First-principles data

Crystal & Space group & Functional & Elastic constant C44 [GPa] & Poisson's ratio (Hill average) & Longitudinal speed of sound in a polycrystal [km/s] & Transverse speed of sound in a polycrystal [km/s] & Elastic Debye temperature [K] \\
\hline
Sr₃Mg₂Ag₂As₄ (strontium magnesium silver arsenide) & P3̄m1 & PET-MAD-S 1.6 (machine-learned potential) & 33.45 & 0.218 & 4.428 & 2.660 & 299.5 \\